Computed values

| Compound | Symmetry | System | Method | Remark | Electron affinity [eV] |
|---|---|---|---|---|---|
| orthorhombic ZnSiN2(010) slab | - | 12.5 Å thick film | DFT-PBEsol | - | 3.5 |
| Ge2SSe | No. 26 | 2D sheet, 4-layer stack | rVV10 | doubtful | 3.6 |
| aluminum gallium phosphide (AlGaP2) | No. 156 | (11-20) slab, 7.8 Å thick film | HSE06@PBE | - | 3.6 |
| SnGeSe4 | No. 10 | 2D sheet, 1L | optB88-vdW | - | 5.8 |